Computed values

At the optPBE-vdW level, CsK2Au3Bi2 in R-3m (remark: without LO-TO splitting) shows an ω_max(Γ) of 148 cm-1. At the GGA-PBEsol level, HgMgSe2 in Pmc21 (remark: without LO-TO splitting) shows an ω_max(Γ) of 278 cm-1. According to Stillinger-Weber (force field), Cd5SSeTe3 in R3m (+1.6% uniaxial strain along [0001], other dimensions held) (remark: without LO-TO splitting) has an ω_max(Γ) of 334 cm-1. At the GGA-PBEsol level, ordered In0.2Al0.8P0.6As0.4 in Imm2 (-2.4% (001) biaxial strain) (remark: without LO-TO splitting) shows an ω_max(Γ) of 454 cm-1. According to r2SCAN meta-GGA, SbAlPAs in Cc (same cell size and shape as TlAlPAs) (remark: without LO-TO splitting) has an ω_max(Γ) of 459 cm-1. At the HSE06 hybrid DFT level, MgCdSe2 in Pmn21 (remark: without LO-TO splitting) shows an ω_max(Γ) of 278 cm-1. At the PET-OMat-S (machine-learned potential) level, ZrRuCoAl in F-43m (remark: without LO-TO splitting) shows an ω_max(Γ) of 285 cm-1. At the HSE06 hybrid DFT level, CaMgSeS in Amm2 (remark: without LO-TO splitting) shows an ω_max(Γ) of 354 cm-1. According to r2SCAN meta-GGA, ordered Sn0.875Ge0.125 in Cm (under 2 GPa) (remark: without LO-TO splitting) has an ω_max(Γ) of 222 cm-1. According to r2SCAN meta-GGA, BaPbTe2 in R-3m (remark: without LO-TO splitting) has an ω_max(Γ) of 104 cm-1. At the SevenNet-l3i5 (machine-learned potential) level, Sr2Zn3CdO6 in C2 (remark: without LO-TO splitting) shows an ω_max(Γ) of 577 cm-1. At the GGA-PBEsol level, ordered Sn0.5Ge0.25Si0.25 in R3m (remark: without LO-TO splitting) shows an ω_max(Γ) of 332 cm-1. According to PET-MAD-S 1.6 (machine-learned potential), Cu2HgPbS2Te2 in Fmm2 (remark: without LO-TO splitting) has an ω_max(Γ) of 270 cm-1. According to PET-MAD-S 1.6 (machine-learned potential), ordered Mo2BSn0.5Ge0.5 in P-6m2 (remark: without LO-TO splitting) has an ω_max(Γ) of 678 cm-1. At the r2SCAN+D3(BJ) level, In4Se3S in R3m (-0.5% uniaxial strain along [11-20]) (remark: without LO-TO splitting) shows an ω_max(Γ) of 268 cm-1. At the GGA-PBEsol level, PbGe in P3m1 (same cell size and shape as SnGe) (remark: without LO-TO splitting) shows an ω_max(Γ) of 262 cm-1.